Calculated properties

Calculations on C17H12Cl2N2O2S2 (space group #2) with r2SCAN+rVV10 yield a formation energy from the elements of -0.1 eV/atom.